Within HSE06 (relaxed in HSE06), interstitial oxygen in amorphous indium gallium zinc oxide (In:Ga:Zn = 2:3:1) (at a site where it rests at charge 0 as a peroxide ion, with O bonded to In at 2.16 Å, In at 2.26 Å, and O bonded to In at 2.16 Å, In at 2.24 Å) (remark: a learned potential made the glass; not checked against measurements, and a related check on crystals missed; one site in one model; the glass itself moved as HSE06 relaxed it) is found to have an effective correlation energy U of -0.17 eV. solid Ga(py)I3 (molecular crystal, space group P-1, 2 formula units per primitive cell) was studied in rev-vdW-DF2 (remark: this method missed its lab check on differences between like compounds), where its change in zero-point energy on sublimation equals -1.4 kJ/mol. Within HSE, Mg replacing Si in α-quartz silica (space group P3221, no. 154) (charge -1, spin 1/2, about C1 symmetry, nucleus: O with 1 Si at 1.65 Å and 1 Mg at 2.01 Å, with the most spin) (remark: HSE06, which gave the structure, may spread the hole too far) is found to have an isotropic ¹⁷O hyperfine coupling a of -41.8 MHz, an axial ¹⁷O hyperfine coupling b (A∥ = a + 2b) of -113 MHz, a quadrupole coupling eQVzz/h of ¹⁷O of -12.6 MHz, a field-gradient asymmetry η of 0.56, a net spin on the atom (in its Voronoi cell) of 0.753 electrons and a net s spin on the atom (in its PAW sphere) of 0.011 electrons. solid Ru(C4H6)(CO)3 (C4H6 has SMILES C=CC=C) (molecular crystal, space group Pnma, 4 formula units per primitive cell, hypothetical packing copied from the Fe analogue) was studied in rev-vdW-DF2 (remark: this method missed its lab check on differences between like compounds; melting and decomposition are ignored; this method overstates metal-organics' vapor pressures, on average over tenfold; this functional's sublimation energies depend on the pseudopotentials), where its log10 of the vapor pressure in Pa (-50 °C) equals -1.0, its log10 of the vapor pressure in Pa (0 °C) equals 1.9, its log10 of the vapor pressure in Pa (25 °C) equals 3.0, its log10 of the vapor pressure in Pa (50 °C) equals 3.9 and its sublimation temperature at a vapor pressure of 1 Torr equals 277 K. Within HSE06 on r2SCAN+rVV10 geometries, w-Al0.75Sc0.25N with Zn at 12.5% of the metal sites and charge-balancing vacancies at 4.17% of the N sites (stress-free, one quasi-random Al30Sc12Zn6N46 cell, lowest unconstrained path found for polarization reversal in 48 formula units) is found to have a computed band gap (at the transition state) of 2.17 eV. Within ωB97X-D3(BJ), gaseous Ir(acac)(cod) (name: (acetylacetonato)(1,5-cyclooctadiene)iridium) is found to have a Ir-O distance (center to ligand) of 2.058 Å, a shortest Ir-C distance (center to ligand) of 2.080 Å, a longest Ir-C distance (center to ligand) of 2.095 Å, a O-Ir-O angle of 91 degrees and a O-Ir-cod angle of 135 degrees. CH3CH(CH3)NCH/NiAl(110) with mixed Al/Ni termination was studied in r2SCAN+rVV10//rev-vdW-DF2 (remark: the same calculation in rev-vdW-DF2 missed its lab check), where its formation energy (against CH4(g), NH3(g) and H2(g)) equals 3.39 eV. Within PBEsol on HSE06 geometries, a vacancy–Ge defect pair (V_C–Ge_Si) in 4H-silicon carbide (space group P63mc, no. 186) (4H polytype, charge -1, spin 1/2, on the hexagonal site of C and the hexagonal site of Si, about C1 symmetry, nucleus: Si with 3 C at 1.89 to 2.00 Å and 1 Si at 2.56 Å, 3.07 Å from the atom with the most spin) (remark: the isotropic part lacks core polarization) is found to have an isotropic ²⁹Si hyperfine coupling a of -51.4 MHz and an axial ²⁹Si hyperfine coupling b (A∥ = a + 2b) of -4.88 MHz. solid Ti(C8H14NO2)2(OiPr)2 (C8H14NO2 has SMILES CCN(CC)C(=O)C=C(C)[O-]) (molecular crystal, space group P21/c, 4 formula units per primitive cell, hypothetical packing copied from the Zr analogue) was studied in PBE0-D4//rev-vdW-DF2 (remark: the same calculation in rev-vdW-DF2 missed its lab check on differences between like compounds), where its static sublimation energy (no vibrations) equals 143.1 kJ/mol, its sublimation enthalpy at 298 K (estimated as the static energy minus 2RT) equals 138.2 kJ/mol and its D4 dispersion part of the static sublimation energy equals 160.2 kJ/mol. Within HSE06 on r2SCAN geometries, an O atom (bonded to 4 In; 3.34 Å from the defect) at an O vacancy holding two H (charge +2; as one H on metal and a hydroxyl; the missing O was bonded to 4 In; nearest metals In at 2.0 Å, In at 2.1 Å, In at 2.4 Å, In at 2.6 Å and In at 3.5 Å) in amorphous oxide of In and Zn in the atomic ratio 1:1 (remark: such values missed their lab check; a learned potential made the glass) is found to have a quadrupole coupling C_Q of ¹⁷O of -3.07 MHz. Within RPBE//PBE0-D3(BJ), the gas-phase reaction Al(CH3)2Cl → Al(CH3)Cl + CH3 (remark: not checked against measurements) is found to have a reaction enthalpy at 298 K of 305.9 kJ/mol. Within DD-PBE0 on r2SCAN+rVV10 geometries, a rutile cell of 12 TiO2 formula units with 2 Ti replaced with B and 1 O atom removed (lowest arrangement found, stress-free, space group P1) (remark: not checked against measurements; the rutile cell is partly reconstructed; the rutile cell can't hold a distortion that may lower it) is found to have a computed band gap of 3.58 eV. *CH2CHCH → *CHCHCH + *H on C54-TiSi2(111) (Si-terminated) was studied in RPBE//rev-vdW-DF2 (remark: the surface itself rearranges), where its activation barrier from the adsorbed reactant equals 0.89 eV. Mo substituting for Sc at the Σ5 (310)[001] symmetric tilt grain boundary in L1_2-Al3Sc (substituting for Sc 2.2 Å from the boundary plane, one solute atom per 1.06 nm²) was studied in r²SCAN (remark: not checked against measurements), where its segregation energy from a substitutional site in bulk Al3Sc (negative if bound) equals -0.32 eV. Within ωB97M-V//r2SCAN+rVV10, the reaction O-H* + Hf(MeCp)2Me(OMe) → O-Hf(MeCp)2Me* + MeOH (Hf(MeCp)2Me(OMe) = methoxo(methyl)bis(methylcyclopentadienyl)hafnium) on amorphous TiO2 surface bearing 4.1 OH groups per nm² (1.46 nm² cell) (remark: r2SCAN+rVV10 missed its lab check on barriers; one patch of a glass that a learned potential made) is found to have an activation barrier (from the adsorbed state) of 0.65 eV and a transition-state energy (relative to the separated reactants) of -1.10 eV. Within ωB97M-V//ωB97X-D3(BJ), the gas-phase ion-pair formation e⁻ + SnClBr → SnCl⁺ + Br⁻ + e⁻ (remark: not checked against measurements) is found to have a thermochemical threshold energy at 0 K of 7.20 eV. Within r2SCAN-D4//ωB97X-D3(BJ), the gas-phase dissociative ionization e⁻ + VO(OH)3 → V(OH)3 + O⁺ + 2 e⁻ (remark: not checked against measurements) is found to have a thermochemical threshold energy at 0 K of 20.42 eV. Within GGA-PBEsol, Zr on Ga's site in α-Ga2O3 (space group R-3c) (charge +1) is found to have a distance from Zr to O (the 3 nearest O) of 2.01 Å, a stretching force constant between Zr and O (the 3 nearest O) of 11.9 eV/Å², a distance from Zr to O (the 4th to 6th nearest O) of 2.16 Å and a stretching force constant between Zr and O (the 4th to 6th nearest O) of 4.3 eV/Å². A top Fe atom (originally bonded to 5 O) carrying 2 acac (the surface has 2 H on its O atoms) on clean α-Fe2O3(01-12) (1.35 nm² cell) was studied in r2SCAN+rVV10 (remark: a state may be metastable; crowded by its periodic images), where its Bader charge of the Fe atom equals 1.89 e, its total Bader charge of the ligands equals -1.29 e, its outward displacement of the Fe atom equals 1.20 Å, its length of the Fe atom's shortest bond to the surface equals 1.95 Å and its number of the Fe atom's remaining bonds to the surface equals 3. gaseous WCl (name: tungsten monochloride) was studied in B2GP-PLYP-D3(BJ)//ωB97X-D3(BJ) (remark: not checked against measurements; includes a large, rough spin-orbit shift), where its vertical ionization energy equals 8.02 eV, its adiabatic ionization energy equals 7.84 eV, its vertical electron affinity equals 1.50 eV, its adiabatic electron affinity equals 1.55 eV and its anion vertical detachment energy equals 1.61 eV. MoAl4 (space group Cm) was studied in RPBE//rev-vdW-DF2, where its harmonic enthalpy of formation at 298 K equals -0.240 eV/atom. Within r2SCAN+rVV10, single Pt atom on freestanding monolayer 1H-MoSe2 with one Mo and its six coordinating Se atoms removed (where it lands) (remark: this method missed its lab check) is found to have a distance from the sheet's mid-plane of 0.00 Å. An In atom (bonded to 6 O; 3.45 Å from the defect) at an O vacancy holding two H (charge 0; as two H on metals; the missing O was bonded to 1 In and 2 Ga; nearest metals Ga at 1.8 Å, In at 2.1 Å, Ga at 2.9 Å, Ga at 3.0 Å and Ga at 3.3 Å) in amorphous oxide of In and Ga in the atomic ratio 1:1 was studied in r²SCAN (remark: such values missed their lab check, which had only other elements; a learned potential made the glass; includes a lasting rearrangement of the glass), where its quadrupole coupling C_Q of ¹¹⁵In equals -257 MHz and its field-gradient asymmetry η equals 0.38. Within PBEsol ΔSCF on r2SCAN geometries, Mo replacing Al in α-alumina (space group R-3c, no. 167) (charge +3, atom: Mo with 6 O at 1.83 to 1.99 Å, part of the defect) (remark: such values missed their lab check, which had only other elements; less sure, as charge may have moved towards the hole) is found to have a core-level Mo 3d binding-energy shift (relative to interstitial Mo at charge 0) of 9.12 eV.